Compound; Symmetry; System; Functional; Calculated smallest direct gap [eV]; observed
cubic BaZrO3; Pm-3m; -; GW (G₀W₀@PBEsol); 4.995; smallest direct gap 5.3 eV (cubic perovskite, Gamma-Gamma)
S₃Sb₄Se₃; -; nanosheet, +2% biaxial strain in its plane; LDA; 1.006; -
B₄Ga₂N₃P₃; Amm2; -; PBEsol+D3(BJ); 1.112; -
rock-salt gallium mononitride; Fm-3m; -; r2SCAN; 3.224; GaN (2H, P63mc): band gap 3.4 eV
AlGa₂Sb₃; Pm; -; MS2; 0.633; -
SSeZn₂; P-4m2; -; WC; 1.509; -
AlGaN₂; P-4m2; -; r2SCAN; 3.401; -
W2S3Te; P3m1; -; GW (G₀W₀@PBE); 1.569; -
O₆Pb₂SnTi; Fm-3m; -2.25% biaxial strain in the (001) plane; r2SCAN0; 5.173; -
Bi₃Rb₅Sr₂; I4/mmm; -; HSE06; 0.299; -
cubic barium metatitanate; -; -1% uniaxial strain along [111]; GW (G₀W₀@PBE); 3.013; unstrained BaTiO3 (Pm-3m): band gap 3.41 eV (thermal gap from high-temperature equilibrium conductivity (above 600 C), conductivity minimum vs PO2)
OI-hafnium(IV) oxide; -; -; HSE06@PBE; 5.856; HfO2 (phase not stated): smallest direct gap 5.9 eV
Ge₃Si; P2/m; -; HSEsol; 0.429; -
BiSbSnTe₄; -; nanosheet; HSE06@PBE; 1.048; -
Rb2SeBr6; Fm-3m; -; PBEsol; 1.963; -
BiSb₅Se₃Te₆; -; nanosheet; PBE0@PBE; 1.747; -